PtZrSi2 (Pmc2_1), (010)-oriented surface, 20.8 Å thin film / PBEsol / γ_surf 2.5 J/m²
GeSiN2O (Cc), (010) surface, 11.4 Å film / PBEsol (remark: doubtful: it includes the strain energy of another functional's geometry) / γ_surf 1.9 J/m²
nantokite (copper(I) chloride), (110)-oriented surface, 5.6 Å thin film / PBE+U (remark: doubtful: it includes the strain energy of another functional's geometry) / γ_surf 0.0 J/m²
Ta2NbN3 (Amm2), (010) surface, 4.4 Å film / r2SCAN (remark: doubtful: it includes the strain energy of another functional's geometry) / γ_surf 3.4 J/m²